Simulation summary

When diffusion of Ti-site Si via Ti vacancies in anatase TiO2 [I41/amd, tetragonal] (path: the lowest for long-range travel along one line, charge -4) is calculated with r²SCAN (remark: a rival form or path lies close; not checked against measurements), the migration barrier at a hydrostatic volumetric strain of -1.5% is 2.307 eV, the migration barrier at a hydrostatic volumetric strain of +1.5% is 2.195 eV, the diffusion barrier at -2% equibiaxial strain in the (001) plane is 1.865 eV, the diffusion barrier at +2% equibiaxial strain in the (001) plane is 2.590 eV, the lowest migration barrier over all orientations with uniaxial stress along [100] giving -1% strain is 2.191 eV and the lowest migration barrier over all orientations with uniaxial stress along [100] giving +1% strain is 2.331 eV.
When Sn migration by the vacancy mechanism in alpha-Ti [P63/mmc] (path: the lowest for long-range travel within one plane, on Ti's site, paired with a vacancy of Ti) is calculated with GGA-PBEsol (remark: a rival form or path lies close; this method missed its lab check), the migration barrier at a hydrostatic volumetric strain of -1.5% is 0.489 eV, the migration barrier at a hydrostatic volumetric strain of +1.5% is 0.531 eV, the diffusion barrier at -2% equibiaxial strain in the (001) plane is 0.460 eV, the diffusion barrier at +2% equibiaxial strain in the (001) plane is 0.506 eV, the lowest migration barrier over all orientations with uniaxial stress along [100] giving -1% strain is 0.447 eV and the lowest migration barrier over all orientations with uniaxial stress along [100] giving +1% strain is 0.481 eV.
When diffusion of Rh-site Ru via Rh vacancies in Rh (path: the lowest for long-range travel) is calculated with GGA-PBEsol (remark: a rival form or path lies close; a doubtful electronic state; this method missed its lab check), the migration barrier at a hydrostatic volumetric strain of -1.5% is 2.438 eV, the migration energy at -2% biaxial strain in the (111) plane for the most favorable orientation is 2.437 eV and the lowest migration barrier over all orientations with uniaxial stress along [100] giving -1% strain is 2.321 eV.
We ran r²SCAN on diffusion of interstitial Ga in zinc-blende SiGe (an ordered alloy, path: the lowest for long-range travel, charge +1) (remark: not checked against measurements) and found that its migration barrier at a hydrostatic volumetric strain of -1.5% is 1.437 eV, its migration barrier at a hydrostatic volumetric strain of +1.5% is 1.377 eV, its migration energy at -2% biaxial strain in the (001) plane for the most favorable orientation is 1.440 eV, its migration energy at +2% biaxial strain in the (001) plane for the most favorable orientation is 1.336 eV, its lowest migration barrier over all orientations with uniaxial stress along [110] giving -1% strain is 1.370 eV and its lowest migration barrier over all orientations with uniaxial stress along [110] giving +1% strain is 1.343 eV.
When Mn migration by the vacancy mechanism in Al [Fm-3m] (path: the lowest for long-range travel, on Al's site, paired with a vacancy of Al) is calculated with GGA-PBEsol (remark: a rival form or path lies close; this method missed its lab check), the migration barrier at a hydrostatic volumetric strain of -1.5% is 1.437 eV, the migration barrier at a hydrostatic volumetric strain of +1.5% is 1.312 eV, the migration energy at +2% biaxial strain in the (111) plane for the most favorable orientation is 1.251 eV, the lowest migration barrier over all orientations with uniaxial stress along [100] giving -1% strain is 1.361 eV and the lowest migration barrier over all orientations with uniaxial stress along [100] giving +1% strain is 1.316 eV.
When diffusion of Al-site Si via Al vacancies in AlN (path: the lowest for long-range travel within one plane, charge -2) is calculated with r²SCAN (remark: a rival form or path lies close; not checked against measurements), the migration barrier at a hydrostatic volumetric strain of -1.5% is 3.282 eV, the migration barrier at a hydrostatic volumetric strain of +1.5% is 3.441 eV, the diffusion barrier at -2% equibiaxial strain in the (001) plane is 3.182 eV, the diffusion barrier at +2% equibiaxial strain in the (001) plane is 3.538 eV, the lowest migration barrier over all orientations with uniaxial stress along [100] giving -1% strain is 3.231 eV and the lowest migration barrier over all orientations with uniaxial stress along [100] giving +1% strain is 3.347 eV.
When diffusion of interstitial K in monoclinic ZrO2 [P21/c, monoclinic] (path: the lowest for long-range travel along one line, charge +1) is calculated with r²SCAN (remark: a rival form or path lies close; not checked against measurements), the migration barrier at a hydrostatic volumetric strain of -1.5% is 2.212 eV, the migration barrier at a hydrostatic volumetric strain of +1.5% is 1.942 eV, the diffusion barrier at -2% equibiaxial strain in the (001) plane is 2.277 eV, the diffusion barrier at +2% equibiaxial strain in the (001) plane is 1.862 eV, the Em under [100] uniaxial stress at -1% strain is 2.149 eV and the Em under [100] uniaxial stress at +1% strain is 2.014 eV.
We ran r²SCAN on diffusion of Ga-site Si via Ga vacancies in GaAs (path: the lowest for long-range travel, charge -2) (remark: this method missed its lab check) and found that its migration barrier at a hydrostatic volumetric strain of -1.5% is 2.446 eV, its migration barrier at a hydrostatic volumetric strain of +1.5% is 2.457 eV, its migration energy at -2% biaxial strain in the (001) plane for the most favorable orientation is 2.238 eV, its migration energy at +2% biaxial strain in the (001) plane for the most favorable orientation is 2.335 eV, its lowest migration barrier over all orientations with uniaxial stress along [110] giving -1% strain is 2.397 eV and its lowest migration barrier over all orientations with uniaxial stress along [110] giving +1% strain is 2.434 eV.
When diffusion of interstitial N in Mo (path: the lowest for long-range travel) is calculated with GGA-PBEsol (remark: this method missed its lab check), the migration barrier at a hydrostatic volumetric strain of -1.5% is 0.819 eV, the migration barrier at a hydrostatic volumetric strain of +1.5% is 0.742 eV, the migration energy at -2% biaxial strain in the (110) plane for the most favorable orientation is 0.871 eV, the migration energy at +2% biaxial strain in the (110) plane for the most favorable orientation is 0.908 eV, the lowest migration barrier over all orientations with uniaxial stress along [100] giving -1% strain is 0.813 eV and the lowest migration barrier over all orientations with uniaxial stress along [100] giving +1% strain is 0.909 eV.
When diffusion of interstitial As in 3C-SiC (path: the lowest for long-range travel, charge +1) is calculated with r²SCAN (remark: a change of spin could lower the barrier; a rival form or path lies close; not checked against measurements), the migration barrier at a hydrostatic volumetric strain of -1.5% is 3.287 eV, the migration barrier at a hydrostatic volumetric strain of +1.5% is 3.551 eV, the migration energy at -2% biaxial strain in the (001) plane for the most favorable orientation is 3.401 eV, the migration energy at +2% biaxial strain in the (001) plane for the most favorable orientation is 3.705 eV, the lowest migration barrier over all orientations with uniaxial stress along [110] giving -1% strain is 3.343 eV and the lowest migration barrier over all orientations with uniaxial stress along [110] giving +1% strain is 3.440 eV.
When diffusion of Ti-site Pt via Ti vacancies in TiN (path: the lowest for long-range travel) is calculated with GGA-PBEsol (remark: a rival form or path lies close; not checked against measurements), the migration barrier at a hydrostatic volumetric strain of -1.5% is 4.001 eV, the migration barrier at a hydrostatic volumetric strain of +1.5% is 3.664 eV, the migration energy at -2% biaxial strain in the (001) plane for the most favorable orientation is 4.024 eV, the migration energy at +2% biaxial strain in the (001) plane for the most favorable orientation is 3.269 eV, the lowest migration barrier over all orientations with uniaxial stress along [100] giving -1% strain is 3.837 eV and the lowest migration barrier over all orientations with uniaxial stress along [100] giving +1% strain is 3.714 eV.
When diffusion of interstitial Ni in α-Al2O3 [R-3c, rhombohedral] (path: the lowest for long-range travel, charge 0) is calculated with r²SCAN (remark: not checked against measurements), the migration barrier at a hydrostatic volumetric strain of -1.5% is 1.605 eV, the migration barrier at a hydrostatic volumetric strain of +1.5% is 1.375 eV, the diffusion barrier at -2% equibiaxial strain in the (001) plane is 1.907 eV, the diffusion barrier at +2% equibiaxial strain in the (001) plane is 1.167 eV, the lowest migration barrier over all orientations with uniaxial stress along [100] giving -1% strain is 1.508 eV and the lowest migration barrier over all orientations with uniaxial stress along [100] giving +1% strain is 1.369 eV.
When diffusion of interstitial C in MgO (path: the lowest for long-range travel, charge +4) is calculated with r²SCAN (remark: not checked against measurements), the migration barrier at a hydrostatic volumetric strain of -1.5% is 2.717 eV, the migration barrier at a hydrostatic volumetric strain of +1.5% is 2.561 eV, the migration energy at -2% biaxial strain in the (001) plane for the most favorable orientation is 2.531 eV, the migration energy at +2% biaxial strain in the (001) plane for the most favorable orientation is 2.109 eV, the lowest migration barrier over all orientations with uniaxial stress along [110] giving -1% strain is 2.616 eV and the lowest migration barrier over all orientations with uniaxial stress along [110] giving +1% strain is 2.433 eV.
We ran r²SCAN on diffusion of interstitial Cr in alpha-quartz SiO2 (path: the lowest for long-range travel along one line, charge +2) (remark: the supercell may bias an open shell's anisotropy; not checked against measurements) and found that its migration barrier at a hydrostatic volumetric strain of -1.5% is 0.429 eV, its migration barrier at a hydrostatic volumetric strain of +1.5% is 0.401 eV, its diffusion barrier at -2% equibiaxial strain in the (001) plane is 0.456 eV, its diffusion barrier at +2% equibiaxial strain in the (001) plane is 0.368 eV, its lowest migration barrier over all orientations with uniaxial stress along [100] giving -1% strain is 0.455 eV and its lowest migration barrier over all orientations with uniaxial stress along [100] giving +1% strain is 0.415 eV.
We ran GGA-PBEsol on H migration by the interstitial mechanism in rock-salt TaC [Fm-3m] (path: the lowest for long-range travel) (remark: not checked against measurements) and found that its migration barrier at a hydrostatic volumetric strain of -1.5% is 0.255 eV, its migration barrier at a hydrostatic volumetric strain of +1.5% is 0.300 eV, its diffusion barrier at -2% equibiaxial strain in the (001) plane is 0.256 eV, its diffusion barrier at +2% equibiaxial strain in the (001) plane is 0.356 eV, its Em under [100] uniaxial stress at -1% strain is 0.270 eV and its Em under [100] uniaxial stress at +1% strain is 0.293 eV.
We ran r²SCAN on diffusion of interstitial Zn in C [Fd-3m, cubic] (path: the lowest for long-range travel, charge +2) (remark: this method missed its lab check) and found that its migration barrier at a hydrostatic volumetric strain of -1.5% is 0.718 eV, its migration barrier at a hydrostatic volumetric strain of +1.5% is 0.609 eV, its migration energy at -2% biaxial strain in the (001) plane for the most favorable orientation is 0.782 eV, its migration energy at +2% biaxial strain in the (001) plane for the most favorable orientation is 0.526 eV, its lowest migration barrier over all orientations with uniaxial stress along [110] giving -1% strain is 0.564 eV and its lowest migration barrier over all orientations with uniaxial stress along [110] giving +1% strain is 0.503 eV.
When diffusion of interstitial N in B31 NiSi (path: the lowest for long-range travel along one line) is calculated with GGA-PBEsol (remark: a rival form or path lies close; not checked against measurements), the migration barrier at a hydrostatic volumetric strain of -1.5% is 0.850 eV, the migration barrier at a hydrostatic volumetric strain of +1.5% is 0.757 eV, the diffusion barrier at +2% equibiaxial strain in the (001) plane is 0.854 eV, the Em under [100] uniaxial stress at -1% strain is 0.922 eV and the Em under [100] uniaxial stress at +1% strain is 0.704 eV.
We ran GGA-PBEsol on diffusion of interstitial H in Cu (path: the lowest for long-range travel) (remark: this method missed its lab check) and found that its migration barrier at a hydrostatic volumetric strain of -1.5% is 0.422 eV, its migration barrier at a hydrostatic volumetric strain of +1.5% is 0.381 eV, its migration energy at -2% biaxial strain in the (111) plane for the most favorable orientation is 0.410 eV, its migration energy at +2% biaxial strain in the (111) plane for the most favorable orientation is 0.316 eV, its lowest migration barrier over all orientations with uniaxial stress along [100] giving -1% strain is 0.403 eV and its lowest migration barrier over all orientations with uniaxial stress along [100] giving +1% strain is 0.398 eV.
When diffusion of Ti-site Ga via Ti vacancies in C54-TiSi2 (path: the lowest for long-range travel along one line) is calculated with GGA-PBEsol (remark: a rival form or path lies close; not checked against measurements), the migration barrier at a hydrostatic volumetric strain of -1.5% is 3.962 eV, the migration barrier at a hydrostatic volumetric strain of +1.5% is 3.663 eV, the diffusion barrier at -2% equibiaxial strain in the (001) plane is 4.077 eV, the diffusion barrier at +2% equibiaxial strain in the (001) plane is 3.514 eV, the Em under [100] uniaxial stress at -1% strain is 3.825 eV and the Em under [100] uniaxial stress at +1% strain is 3.788 eV.
When diffusion of Si-site C via Si vacancies in Si (path: the lowest for long-range travel, charge 0) is calculated with r²SCAN (remark: a change of spin could lower the barrier; a rival form or path lies close; this method missed its lab check), the migration barrier at a hydrostatic volumetric strain of -1.5% is 2.639 eV, the migration barrier at a hydrostatic volumetric strain of +1.5% is 2.591 eV, the migration energy at -2% biaxial strain in the (001) plane for the most favorable orientation is 2.692 eV, the migration energy at +2% biaxial strain in the (001) plane for the most favorable orientation is 2.446 eV, the lowest migration barrier over all orientations with uniaxial stress along [110] giving -1% strain is 2.728 eV and the lowest migration barrier over all orientations with uniaxial stress along [110] giving +1% strain is 2.542 eV.
When diffusion of interstitial Sb in monoclinic Ga2O3 (path: the lowest for long-range travel along one line, charge +3) is calculated with r²SCAN (remark: a rival form or path lies close; not checked against measurements), the migration barrier at a hydrostatic volumetric strain of -1.5% is 1.142 eV, the migration barrier at a hydrostatic volumetric strain of +1.5% is 0.827 eV, the diffusion barrier at +2% equibiaxial strain in the (001) plane is 0.418 eV, the Em under [100] uniaxial stress at -1% strain is 1.117 eV and the Em under [100] uniaxial stress at +1% strain is 0.852 eV.
When Ru migration by the interstitial mechanism in wurtzite GaN [P63mc] (path: the lowest for long-range travel within one plane, charge +2) is calculated with r²SCAN (remark: a change of spin could lower the barrier; it may have changed its form; not checked against measurements), the migration barrier at a hydrostatic volumetric strain of -1.5% is 2.426 eV, the migration barrier at a hydrostatic volumetric strain of +1.5% is 2.127 eV, the diffusion barrier at -2% equibiaxial strain in the (001) plane is 2.301 eV, the diffusion barrier at +2% equibiaxial strain in the (001) plane is 2.134 eV, the lowest migration barrier over all orientations with uniaxial stress along [100] giving -1% strain is 2.236 eV and the lowest migration barrier over all orientations with uniaxial stress along [100] giving +1% strain is 2.232 eV.
When diffusion of Co-site Ti via Co vacancies in hcp Co [P63/mmc, hexagonal] (path: the lowest for long-range travel) is calculated with RPBE (remark: a rival form or path lies close; this method missed its lab check), the migration barrier at a hydrostatic volumetric strain of -1.5% is 1.016 eV, the migration barrier at a hydrostatic volumetric strain of +1.5% is 0.932 eV, the diffusion barrier at -2% equibiaxial strain in the (001) plane is 1.013 eV, the diffusion barrier at +2% equibiaxial strain in the (001) plane is 0.917 eV, the lowest migration barrier over all orientations with uniaxial stress along [100] giving -1% strain is 0.943 eV and the lowest migration barrier over all orientations with uniaxial stress along [100] giving +1% strain is 0.938 eV.
We ran GGA-PBEsol on Sn migration by the vacancy mechanism in W [Im-3m] (path: the lowest for long-range travel, on W's site, paired with a vacancy of W) (remark: this method missed its lab check) and found that its migration barrier at a hydrostatic volumetric strain of -1.5% is 2.241 eV, its migration barrier at a hydrostatic volumetric strain of +1.5% is 2.198 eV, its migration energy at -2% biaxial strain in the (110) plane for the most favorable orientation is 2.124 eV, its migration energy at +2% biaxial strain in the (110) plane for the most favorable orientation is 2.136 eV, its lowest migration barrier over all orientations with uniaxial stress along [100] giving -1% strain is 2.202 eV and its lowest migration barrier over all orientations with uniaxial stress along [100] giving +1% strain is 2.197 eV.
When diffusion of C-site O via C vacancies in B1 TiC (path: the lowest for long-range travel) is calculated with GGA-PBEsol (remark: a rival form or path lies close; not checked against measurements), the migration barrier at a hydrostatic volumetric strain of -1.5% is 3.359 eV, the migration barrier at a hydrostatic volumetric strain of +1.5% is 3.108 eV, the migration energy at -2% biaxial strain in the (001) plane for the most favorable orientation is 3.391 eV, the migration energy at +2% biaxial strain in the (001) plane for the most favorable orientation is 2.842 eV, the lowest migration barrier over all orientations with uniaxial stress along [100] giving -1% strain is 3.240 eV and the lowest migration barrier over all orientations with uniaxial stress along [100] giving +1% strain is 3.156 eV.
We ran GGA-PBEsol on diffusion of Au-site Al via Au vacancies in Au (path: the lowest for long-range travel) (remark: a rival form or path lies close; this method missed its lab check) and found that its migration barrier at a hydrostatic volumetric strain of -1.5% is 0.505 eV, its migration barrier at a hydrostatic volumetric strain of +1.5% is 0.409 eV, its migration energy at -2% biaxial strain in the (111) plane for the most favorable orientation is 0.467 eV, its migration energy at +2% biaxial strain in the (111) plane for the most favorable orientation is 0.407 eV, its lowest migration barrier over all orientations with uniaxial stress along [100] giving -1% strain is 0.447 eV and its lowest migration barrier over all orientations with uniaxial stress along [100] giving +1% strain is 0.425 eV.
We ran r²SCAN on diffusion of interstitial F in zircon-type HfSiO4 (path: the lowest for long-range travel along one line, charge +1) (remark: a rival form or path lies close; not checked against measurements) and found that its migration barrier at a hydrostatic volumetric strain of -1.5% is 1.616 eV, its migration barrier at a hydrostatic volumetric strain of +1.5% is 1.803 eV, its diffusion barrier at -2% equibiaxial strain in the (001) plane is 1.649 eV, its diffusion barrier at +2% equibiaxial strain in the (001) plane is 1.779 eV, its lowest migration barrier over all orientations with uniaxial stress along [100] giving -1% strain is 1.710 eV and its lowest migration barrier over all orientations with uniaxial stress along [100] giving +1% strain is 1.742 eV.
We ran r²SCAN on In migration by the interstitial mechanism in wurtzite ZnO [P63mc] (path: the lowest for long-range travel within one plane, charge +3) (remark: depends on the cell's size; not checked against measurements) and found that its migration barrier at a hydrostatic volumetric strain of -1.5% is 1.376 eV, its migration barrier at a hydrostatic volumetric strain of +1.5% is 1.380 eV, its diffusion barrier at -2% equibiaxial strain in the (001) plane is 1.286 eV, its diffusion barrier at +2% equibiaxial strain in the (001) plane is 1.457 eV, its lowest migration barrier over all orientations with uniaxial stress along [100] giving -1% strain is 1.364 eV and its lowest migration barrier over all orientations with uniaxial stress along [100] giving +1% strain is 1.378 eV.
We ran GGA-PBEsol on diffusion of interstitial B in Ir (path: the lowest for long-range travel) (remark: this method missed its lab check) and found that its migration barrier at a hydrostatic volumetric strain of -1.5% is 2.555 eV, its migration barrier at a hydrostatic volumetric strain of +1.5% is 2.336 eV, its migration energy at -2% biaxial strain in the (111) plane for the most favorable orientation is 2.375 eV, its lowest migration barrier over all orientations with uniaxial stress along [100] giving -1% strain is 2.467 eV and its lowest migration barrier over all orientations with uniaxial stress along [100] giving +1% strain is 2.404 eV.
We ran r²SCAN on diffusion of interstitial As in tetragonal GeO2 (path: the lowest for long-range travel along one line, charge +3) (remark: a rival form or path lies close; not checked against measurements) and found that its migration barrier at a hydrostatic volumetric strain of -1.5% is 1.954 eV, its migration barrier at a hydrostatic volumetric strain of +1.5% is 1.841 eV, its diffusion barrier at +2% equibiaxial strain in the (001) plane is 1.254 eV, its lowest migration barrier over all orientations with uniaxial stress along [100] giving -1% strain is 1.914 eV and its lowest migration barrier over all orientations with uniaxial stress along [100] giving +1% strain is 1.767 eV.
We ran GGA-PBEsol on diffusion of Nb-site Mn via Nb vacancies in Nb (path: the lowest for long-range travel) (remark: this method makes the host too soft in shear; an unconfirmed saddle; this method missed its lab check) and found that its migration barrier at a hydrostatic volumetric strain of -1.5% is 1.467 eV, its migration barrier at a hydrostatic volumetric strain of +1.5% is 1.323 eV, its migration energy at -2% biaxial strain in the (110) plane for the most favorable orientation is 1.365 eV, its migration energy at +2% biaxial strain in the (110) plane for the most favorable orientation is 1.317 eV, its lowest migration barrier over all orientations with uniaxial stress along [100] giving -1% strain is 1.406 eV and its lowest migration barrier over all orientations with uniaxial stress along [100] giving +1% strain is 1.383 eV.
We ran r²SCAN on diffusion of interstitial Cr in beta-Si3N4 [P63/m, hexagonal] (path: the lowest for long-range travel along one line, charge +2) (remark: the supercell may bias an open shell's anisotropy; not checked against measurements) and found that its migration barrier at a hydrostatic volumetric strain of -1.5% is 0.341 eV, its migration barrier at a hydrostatic volumetric strain of +1.5% is 0.317 eV, its diffusion barrier at -2% equibiaxial strain in the (001) plane is 0.393 eV, its diffusion barrier at +2% equibiaxial strain in the (001) plane is 0.261 eV, its lowest migration barrier over all orientations with uniaxial stress along [100] giving -1% strain is 0.357 eV and its lowest migration barrier over all orientations with uniaxial stress along [100] giving +1% strain is 0.346 eV.